Computed values

a-GeSe, reaction Ge-Ge + NH3 → Ge-NH2 + H-Ge of one molecule with one Ge-Ge bond, at one 2.6 Å bond picked as typical, with the attacked Ge bonded to 3 Se and 1 Ge, and the leaving Ge to 2 Se and 1 Ge at angles of 94° and 103° to the bond, in the product by r2SCAN+rVV10 (remark: a learned potential made the glass; the attacked bond doesn't fully break) → q_Bader(attacked Ge) 1.10 e, atoms-in-molecules (AIM) net charge of the leaving germanium 0.78 e, net Bader charge on the reacting molecule's N -1.36 e, Bader charge on the transferred H atom -0.30 e
amorphous GeSe2, reaction Ge-Se + NH3 → Ge-NH2 + H-Se of one molecule with one Ge-Se bond, at one 2.4 Å bond picked for a low transition state, with the attacked Ge bonded to 4 Se, and the leaving Se to 2 Ge at an angle of 79° to the bond, in the product by r2SCAN+rVV10 (remark: a learned potential made the glass) → q_Bader(attacked Ge) 1.30 e, atoms-in-molecules (AIM) net charge of the leaving selenium -0.12 e, net Bader charge on the reacting molecule's N -1.32 e, Bader charge on the transferred H atom -0.08 e